Calculated properties

| Compound | System | Functional | Remark | Decadic logarithm of the reaction rate constant in cm³ per molecule per second at 100 °C in the high-pressure limit | Decadic logarithm of the reaction rate constant in cm³ per molecule per second at 200 °C in the high-pressure limit | Decadic logarithm of the reaction rate constant in cm³ per molecule per second at 300 °C in the high-pressure limit | Decadic logarithm of the reaction rate constant in cm³ per molecule per second at 400 °C in the high-pressure limit |
|---|---|---|---|---|---|---|---|
| protonolysis reaction PtClF(CO)2(g) + HF(g) → PtF2(CO)2(g) + HCl(g) | - | transition-state theory with Eckart tunneling on CCSD(T)//ωB97X-D3(BJ) | the same calculation in ωB97M-V missed its lab check on rates; its basis overbinds saddles with such heavy atoms, so the barrier is probably too low | -26.5 | -23.7 | -21.9 | -20.6 |
| gas-phase ligand exchange AlF3 + Si(CH3)3(N(CH3)2) → Al(N(CH3)2)F2 + SiF(CH3)3 | - | transition-state theory with Eckart tunneling on PW6B95-D3(BJ)//ωB97X-D3(BJ) | not checked against measurements; overstated, as the saddle lies below the reactants; the pair may be trapped as a complex | -9.6 | -10.3 | -11.2 | -11.8 |
| protonolysis reaction HfI4 + (CH3)2NNH2 → Hf(CH3N(CH3)NH)I3 + HI in the gas phase | - | transition-state theory with Eckart tunneling on ωB97M-V//ωB97X-D3(BJ) | this method missed its lab check on rates | -15.8 | -15.7 | -15.6 | -15.5 |
| the gas-phase ligand exchange NbH3Cp2 + AlCl3 → NbH2Cp2Cl + AlHCl2 | - | transition-state theory with Eckart tunneling on PW6B95-D3(BJ)//ωB97X-D3(BJ) | not checked against measurements; overstated, as the saddle lies below the reactants; the pair may be trapped as a complex | -17.7 | -15.8 | -14.7 | -14.3 |
| the gas-phase protolysis WO2Cl2 + CH3SH → WO2(CH3S)Cl + HCl | - | transition-state theory with Eckart tunneling on CCSD(T)//ωB97X-D3(BJ) | the same calculation in ωB97M-V missed its lab check on rates; its basis overbinds saddles with such heavy atoms, so the barrier is probably too low | -22.1 | -20.5 | -19.4 | -18.7 |
| formation of Ga(CH2)(CH3)2 and OH from Ga(CH3)3 and a free O atom via gas-phase abstraction | - | transition-state theory with Eckart tunneling on CCSD(T)//ωB97X-D3(BJ) | this method's rates of abstraction were about tenfold off measurements; in ωB97M-V at 300 °C it's limited by collisions, so only an upper bound; overstated, as the saddle lies below the reactants; the pair may be trapped as a complex; its basis overbinds saddles with such heavy atoms, so the barrier is probably too low | -9.2 | -9.2 | -9.1 | -9.1 |
| protonolysis reaction WBr5 + (CH3)3CNH2 → W((CH3)3CNH)Br4 + HBr in the gas phase | - | transition-state theory with Eckart tunneling on r2SCAN-D4//ωB97X-D3(BJ) | the same calculation in ωB97M-V missed its lab check on rates; strong spin-orbit coupling is left out | -18.6 | -18.0 | -17.6 | -17.3 |
| gas-phase protolysis Ir(MeCp)(cod) + N2H4 → Ir(NH2NH)(cod) + MeCpH | MeCpH: 1-methylcyclopentadiene, cod: 1,5-cyclooctadiene | transition-state theory with Eckart tunneling on PW6B95-D3(BJ)//ωB97X-D3(BJ) | the same calculation in ωB97M-V missed its lab check on rates | -33.6 | -29.7 | -27.1 | -25.2 |
| the gas-phase insertion AlF3 + SiHCl → Al(SiHClF)F2 | - | transition-state theory with Eckart tunneling on PW6B95-D3(BJ)//ωB97X-D3(BJ) | the same calculation in ωB97M-V missed its lab check on rates; in ωB97M-V at 300 °C it's limited by collisions, so only an upper bound; overstated, as the saddle lies below the reactants; may be far slower at low pressure | -9.4 | -9.4 | -9.3 | -9.3 |
| protonolysis reaction Si(NH2)(OCH3)3(g) + NH3(g) → Si(NH2)2(OCH3)2(g) + CH3OH(g) | - | transition-state theory with Eckart tunneling on CCSD(T)//ωB97X-D3(BJ) | the same calculation in ωB97M-V missed its lab check on rates | -30.9 | -27.5 | -25.2 | -23.6 |
| gas-phase protolysis Cu(dmap)2 + CH3CH(CH3)OH → Cu(CH3CH(CH3)O)(dmap) + Hdmap | Hdmap: 1-dimethylamino-2-propanol, dmap: 1-dimethylamino-2-propoxide | transition-state theory with Eckart tunneling on ωB97M-V//ωB97X-D3(BJ) | this method missed its lab check on rates; in ωB97M-V at 300 °C it's limited by the products' separation, so only an upper bound; overstated, as the saddle lies below the reactants | -20.2 | -17.7 | -16.1 | -15.7 |
| the gas-phase protolysis MoO2Br2 + CH3C(O)OH → MoO2(CH3C(O)O)Br + HBr | - | transition-state theory with Eckart tunneling on ωB97M-V//ωB97X-D3(BJ) | this method missed its lab check on rates | -19.4 | -18.5 | -17.9 | -17.4 |
| protonolysis reaction Ti(CH3O)3F(g) + CH3OH(g) → Ti(CH3O)4(g) + HF(g) | - | transition-state theory with Eckart tunneling on r2SCAN-D4//ωB97X-D3(BJ) | the same calculation in ωB97M-V missed its lab check on rates | -17.0 | -16.0 | -15.6 | -15.4 |
| the gas-phase protolysis Zr(OH)F3 + H2O → Zr(OH)2F2 + HF | - | transition-state theory with Eckart tunneling on PW6B95-D3(BJ)//ωB97X-D3(BJ) | the same calculation in ωB97M-V missed its lab check on rates | -15.7 | -14.8 | -14.4 | -14.1 |
| protonolysis reaction RhCl(CO)2(g) + CH3CH2OH(g) → Rh(CH3CH2O)(CO)2(g) + HCl(g) | - | transition-state theory with Eckart tunneling on CCSD(T)//ωB97X-D3(BJ) | the same calculation in ωB97M-V missed its lab check on rates; its basis overbinds saddles with such heavy atoms, so the barrier is probably too low | -19.6 | -18.7 | -18.1 | -17.7 |
| gas-phase OA reaction Ir(hfac)(CO)2 + HI ⟶ IrH(hfac)I(CO)2 | hfac: hexafluoroacetylacetonate | transition-state theory with Eckart tunneling on PW6B95-D3(BJ)//ωB97X-D3(BJ) | the same calculation in ωB97M-V missed its lab check on rates; may be far slower at low pressure | -18.4 | -17.4 | -16.7 | -16.3 |
| the gas-phase protolysis IrH(PF3)4 + HCl → IrCl(PF3)4 + H2 | - | transition-state theory with Eckart tunneling on PW6B95-D3(BJ)//ωB97X-D3(BJ) | the same calculation in ωB97M-V missed its lab check on rates; a lower saddle may exist | -37.0 | -31.9 | -28.5 | -26.2 |
| the gas-phase protolysis Ru(CH3)Cp(CO)2 + HCOOH → Ru(HCOO)Cp(CO)2 + CH4 | - | transition-state theory with Eckart tunneling on PBE0-D3(BJ)//ωB97X-D3(BJ) | the same calculation in ωB97M-V missed its lab check on rates; one step's saddle wasn't found in DFT | -29.5 | -26.4 | -24.3 | -22.8 |
| gas-phase abstraction Mo((CH3)3CN)2Cl2 + CH3 → Mo(CH3C(CH2)(CH3)N)((CH3)3CN)Cl2 + CH4 | - | transition-state theory with Eckart tunneling on ωB97M-V//ωB97X-D3(BJ) | not checked against measurements | -19.4 | -18.3 | -17.4 | -16.8 |
| the gas-phase protolysis SiF(CH3)2(N(CH3)2) + HF → SiF2(CH3)(N(CH3)2) + CH4 | - | transition-state theory with Eckart tunneling on PW6B95-D3(BJ)//ωB97X-D3(BJ) | the same calculation in ωB97M-V missed its lab check on rates | -30.1 | -26.6 | -24.3 | -22.7 |
| gas-phase abstraction from Si(CH3)4 by NH2 to form Si(CH2)(CH3)3 and NH3 | - | transition-state theory with Eckart tunneling on PBE0-D3(BJ)//ωB97X-D3(BJ) | - | -14.3 | -13.9 | -13.7 | -13.4 |
| gas-phase abstraction Ti(CH3CH(CH3)O)4 + H → Ti(CH3CH(CH2)O)(CH3CH(CH3)O)3 + H2 | - | transition-state theory with Eckart tunneling on r2SCAN-D4//ωB97X-D3(BJ) | not checked against measurements | -12.3 | -12.0 | -11.7 | -11.5 |
| protonolysis reaction SiHCl(CH3)2(g) + HCl(g) → SiHCl2CH3(g) + CH4(g) | - | transition-state theory with Eckart tunneling on r2SCAN-D4//ωB97X-D3(BJ) | the same calculation in ωB97M-V missed its lab check on rates | -32.8 | -28.7 | -26.0 | -24.1 |
| gas-phase ligand exchange Cu(P(CH3)3)(acac) + SiH3N(CH3)2 → Cu(N(CH3)2)(P(CH3)3) + SiH3OC(CH3)(CHC(CH3)(O)) | acac: acetylacetonate | transition-state theory with Eckart tunneling on PBE0-D3(BJ)//ωB97X-D3(BJ) | not checked against measurements; in ωB97M-V at 300 °C it's limited by the products' separation, so only an upper bound | -26.2 | -22.6 | -20.3 | -19.0 |